amorphous InGaZnO4, O atom (bonded to 2 Ga and 1 Zn; 3.61 Å from the defect) at interstitial H (charge -1; as a hydroxyl; nearest metals Ga at 2.2 Å, Ga at 2.5 Å, Ga at 2.7 Å, Zn at 2.8 Å and In at 3.0 Å) by LAK on r2SCAN geometries (remark: such values missed their lab check; a learned potential made the glass; metals trap two of the electrons, and in HSE06 such forms are almost never as stable as charge +1; includes a lasting rearrangement of the glass; the sign means little, as η is near 1) → quadrupole coupling C_Q of ¹⁷O 3.75 MHz